{"compound": "In2SeS", "system": "sheet, +1.5% biaxial strain in its plane", "method": "HSE06@PBE", "remark": "doubtful", "electron affinity χ [eV]": 4.31}